Compound	Case	Theory	Remark	Result
fluorine incorporated in place of oxygen in the amorphous InGaZnO$_4$ network	at an O site originally bonded to Ga at 1.85 Å, Ga at 1.86 Å, Zn at 2.11 Å, Fermi level at the conduction band minimum, against ½F2 and ½O2	HISS	a learned potential made the glass; not checked against measurements; one site in one model; includes a lasting rearrangement of the glass	formation energy (charge -1) -1.42 eV
CH$_3$N(C)CH$_2$CHCH$_2$_ads on nickel (111)	-	rev-vdW-DF2	this method missed its lab check	formation energy (against CH4(g), NH3(g) and H2(g)) 4.35 eV
F interstitial in an amorphous In-Ga mixed oxide (In:Ga = 3:1 by moles of metal)	at a site where it rests at charge -1 as a fluoride ion, with F bonded to Ga at 2.06 Å, In at 2.15 Å, Fermi level at the conduction band minimum, against ½F2	HISS	a learned potential made the glass; not checked against measurements; one site in one model	formation energy (charge -1) -3.16 eV
Pt(CH$_2$CHCH)_ads on platinum (111)	-	rev-vdW-DF2	this method missed its lab check	formation energy (against Pt(s), CH4(g) and H2(g)) 3.15 eV
CH$_2$C(O)CHC(CH$_2$)O adsorbed on CO-precovered Ru(0001) with 3.9 CO per nm²	1.02 nm² cell	rev-vdW-DF2	this method missed its lab check on clean surfaces	formation energy (against CH4(g), H2O(g) and H2(g)) 3.76 eV; change in adsorption energy from the clean surface (positive if weaker) 0.12 eV
F_O in amorphous In-Zn oxide (In:Zn = 1:2)	at an O site originally bonded to Zn at 1.95 Å, Zn at 1.98 Å, In at 2.17 Å, In at 2.28 Å, Fermi level at the conduction band minimum, against ½F2 and ½O2	DFT-r2SCAN	a learned potential made the glass; not checked against measurements; one site in one model	formation energy (charge +1) -1.85 eV
CH3CH2CH2 adsorbed on Mo/N-terminated β-Mo2N(001)	-	r²SCAN+rVV10//rev-vdW-DF2	the same calculation in rev-vdW-DF2 missed its lab check	formation energy (against CH4(g) and H2(g)) 1.35 eV
an O vacancy near the interface of amorphous SiO2 on monolayer MoS2	2.7 Å into the amorphous SiO2 from interface 1, at a site bonded to 2 Si, Fermi level at the VBM of monolayer MoS2, against O2 molecules	HISS	one site in one model; not checked against measurements	formation energy (charge +1) 6.14 eV; formation energy (charge 0) 5.89 eV
atomic H on C-precovered Mo(321) (7.2 C/nm²)	1.11 nm² cell	r²SCAN+rVV10//rev-vdW-DF2	the same calculation in rev-vdW-DF2 missed its lab check on clean surfaces; the surface itself rearranges	formation energy (against H2(g)) -0.76 eV; change in adsorption energy from the clean surface (positive if weaker) 0.14 eV
F interstitial in an amorphous In-Zn mixed oxide (In:Zn = 5:1 by moles of metal)	at a site where it rests at charge -1 as a fluoride ion, with F bonded to In at 2.11 Å, In at 2.12 Å, Fermi level at the conduction band minimum, against ½F2	DFT-r2SCAN	a learned potential made the glass; not checked against measurements; one site in one model	formation energy (charge -1) -2.94 eV
interface-adjacent O vacancy for o-Hf$_{0.5}$Zr$_{0.5}$O$_2$(100) on a-SiO$_2$	4.4 Å into the amorphous SiO2 from interface 1, at a site bonded to 2 Si, Fermi level at the VBM of orthorhombic Hf0.5Zr0.5O2, against O2 molecules	HISS	one site in one model; not converged with the cell's size; not checked against measurements	formation energy (charge +2) -3.56 eV
CHCCHCHCHC adsorbed on Si-terminated IrSi(011) (axes b < a < c)	-	r²SCAN+rVV10//rev-vdW-DF2	the same calculation in rev-vdW-DF2 missed its lab check	formation energy (against CH4(g) and H2(g)) 8.36 eV